[r²SCAN] Ga1 Rh2 Si1 Y1 (space group P4/nmm, tetragonal) (remark: metallic, and in good metals electrons carry most of the heat): bulk/shear modulus ratio = 3.53, speed of longitudinal sound waves = 5.28 km s⁻¹, v_t = 2.39 km s⁻¹, mean sound speed = 2.70 km s⁻¹, characteristic Debye temperature Θ = 313 K, minimum lattice thermal conductivity κ_min = 0.85 W m-1 K-1
[r²SCAN] Ni2 Se1 Y2 (space group R-3m, rhombohedral): D(E_F) = 0.57 per eV per atom
[r2SCAN+U] Mn1 O6 Sm2 Ti1 (space group P2₁/c, monoclinic): average Bader volume of Sm = 14.9 Å³, average Bader volume of Mn = 9.2 Å³, average Bader volume of Ti = 6.7 Å³, average Bader volume of O = 12.7 Å³
[r²SCAN] Pt2 Ti1 V5 (space group P-4m2, tetragonal): EFG V_zz (Ti) = 2.98 ×10²¹ V/m², EFG asymmetry (Ti) = 0.00, absolute value of the nuclear quadrupole coupling constant of titanium = 17.8 MHz, highest zero-field quadrupole resonance frequency of the Ti nuclei = 3.82 MHz